Computed values

Within r2SCAN, a Zn atom (neighbours O at 1.99, 2.01, 2.08 and 2.08 Å; nearest metal Ga at 2.86 Å; 2.27 Å from the defect) at an O vacancy (charge +2; the missing O was bonded to 1 Ga and 2 Zn; nearest metals Zn at 2.3 Å, Zn at 3.0 Å, Ga at 3.4 Å, Zn at 3.5 Å and Ga at 3.6 Å) in InGaZnO4 with an amorphous structure (remark: such values missed their lab check; a learned potential made the glass; includes a lasting rearrangement of the glass) is found to have a ⁶⁷Zn C_Q of -17.4 MHz and a quadrupole asymmetry parameter η of 0.55.